Computed values

Crystal, Symmetry, System, Theory, Remark, Result
NaCN phase III, -, "substitutional O on the N site, substituted fraction x = 1/16", MGGAC, -, net spin moment of the cell 1.002 μB; largest spin moment on one atom 0.320 μB
L12 TiAl3, Pm-3m, "In substituting for Ti, 1 in 8", DFT-r2SCAN, -, lattice constant a 3.990 Å; mean distance from the doped site to its 12 nearest neighbours 2.870 Å; change in volume per atom 2.556 %
cubic Mg3Au4Sn, "Im-3m, #229", "substitutional Ga on the Sn site, substituted fraction x = 1/4", vdW-DF, -, density of states within about 0.4 eV of the Fermi level 0.288 states/eV per atom
orthorhombic Pb2CdTe3 (001) surface, "Immm, #71", film 19.9 angstroms in thickness, SCAN+rVV10, -, electron affinity 4.36 eV
Y2Pd6Sb3, P31m, "In substituting for Sb, 1 in 9", DFT-r2SCAN, -, density of states within about 0.4 eV of the Fermi level 0.409 states/eV per atom
HfZrSnS6, -, 2D slab, DFT-HSE06, -, ionization potential 7.32 eV
SrBi2O4, C2/m, "K substituting for Sr, 1 in 4", HLE16, -, net spin moment of the cell 1.001 μB; largest spin moment on one atom 0.363 μB
MgPb2SSe2, Imm2, "(010) surface, 8.8 Å film", DFT (LDA), -, ionization potential 4.55 eV
tetragonal La2Pt4AuSn3, "P-4m2, #115", "neutral vacant Sn site (8-fold site), 30-atom supercell, elemental reference states", DFT-PBEsol, -, defect formation energy 2.05 eV
trigonal BV2, "P-3m1, #164", -, DFT-r2SCAN, -, volume 11.3 Å³ per atom
Fe2Co3, -, "film with its surfaces parallel to the (0001) planes, slab thickness ca. 8 Å, Miller indices {111} in the underlying cubic lattice, Pd substitution at the outermost Co positions", PBEsol+SOC, -, work function 4.45 eV
zinc blende ZnPo (110) surface, -, film 20.0 angstroms in thickness, DFT-HSE06, -, mean distance to the nearest neighbour 2.726 Å; distance between the film's outermost nuclei 18.39 Å; shortest distance between two atoms 2.690 Å
tetragonal Sc3Ru2Cu (110) surface, "P4/mmm, #123", film 9.1 angstroms in thickness, DFT-r2SCAN, -, work function 4.00 eV
rhombohedral Ca2LaN2 (11-20) surface, "R-3m, #166", film 3.7 angstroms in thickness, DFT-HSE06, doubtful: it includes the strain energy of another functional's geometry, surface energy 0.58 J/m²
trigonal Sr6Rh2Ag, "P-31m, #162", -, DFT-r2SCAN, -, density of states within about 0.4 eV of the Fermi level 0.550 states/eV per atom
cubic Rh2NiAl (110) surface, "Fm-3m, #225", film 10.4 angstroms in thickness, DFT-r2SCAN, -, net moment 0.52 μB per atom
tetragonal Ti2C, "I4_1/amd, #141", "substitutional P on the C site, substituted fraction x = 1/8", DFT (LDA), -, density of states within about 0.4 eV of the Fermi level 0.636 states/eV per atom
Na2Ta2Se3Te, Cm, -, DFT-PBEsol, doubtful, mean electron mass 0.46 electron masses
monoclinic RbNaPb2Sb2, "Cm, #8", -, DFT-HSE06, -, computed band gap 0.40 eV
rhombohedral TaTe2H, "R3m, #160", "substitutional Bi on the Te site (site 2 of 2), substituted fraction x = 1/32", DD-RSH-CAM, -, computed widest gap near the Fermi level 1.004 eV; net spin moment of the cell 1 μB; largest spin moment on one atom 0.170 μB
trigonal Sn2GeSi5, "P3m1, #156", "neutral Si interstitial, 64-atom supercell, elemental reference states", r²SCAN-L, doubtful: it includes the strain energy of another functional's geometry, defect formation energy 2.67 eV
tetragonal Sr2Au4AgSn3, "P-4m2, #115", "neutral antisite Sr on the Sn sublattice (5-fold site), 30-atom supercell", GAM, -, density of states within about 0.4 eV of the Fermi level 0.394 states/eV per atom
monoclinic CaAgGa4 (110) surface, "C2/m, #12", film 10.2 angstroms in thickness, DFT-r2SCAN, -, density of states within about 0.2 eV of the Fermi level 0.366 states/eV per atom
orthorhombic Ti2NbRuAl4, "Pmmm, #47", "neutral interstitial H atom, 32-atom supercell", DFT-r2SCAN, -, density of states within about 0.4 eV of the Fermi level 0.587 states/eV per atom